{"formula": "amorphous InGaZnO4 quenched at 270 K/ps", "case": "O atom (of a hydroxyl; neighbours Ga at 1.93 Å (which has 4 O), Zn at 2.00 Å (4 O), Ga at 2.29 Å (5 O); H at 0.968 Å; 0.97 Å from the defect) at interstitial H (charge +1; as a hydroxyl; nearest metals Ga at 2.5 Å, Zn at 2.5 Å, Ga at 2.7 Å, Ga at 3.4 Å and In at 3.4 Å)", "xc": "LAK on r²SCAN geometries", "remark": "such values missed their lab check; a learned potential made the glass", "quadrupole coupling C_Q of ¹⁷O [MHz]": -6.85, "field-gradient asymmetry η": 0.40}